rVV10 run on RuSe2 in C2/m, sheet, 1 layer finished: cleavage energy = 0.50 J/m2